Formula	Space group	Case	Theory	Remark	Result
YCu2ScTe4 (yttrium copper scandium telluride)	P2/m, #10	electrons	r2SCAN + SOC	The undoped crystal's own electrons and holes change the coefficient by 10 μV/K or more up to 10¹⁸ per cm³ at 300 K, up to 10¹⁹ at 600 K and up to 10²⁰ at 900 K, and the second set's often at heavier doping and lower temperature too. Those values, of which some even have their sign reversed, hang on the gap, and on giving electrons and holes the same relaxation time. r2SCAN usually makes a gap too narrow. HSE06 gives these bands a gap of 0.49 eV	(PF/τ)_max (300 K) 12 ×10¹⁰ W/(m K² s); (PF/τ)_max (600 K) 32 ×10¹⁰ W/(m K² s); (PF/τ)_max (900 K) 48 ×10¹⁰ W/(m K² s)
Cu6TaVSe8	P-4m2	-	DFT-r2SCAN	-	elastic modulus c11 69.6 GPa; elastic modulus c12 28.8 GPa; elastic modulus c13 18.3 GPa; elastic modulus c33 80.2 GPa; elastic modulus c44 20.2 GPa; elastic modulus c66 30.8 GPa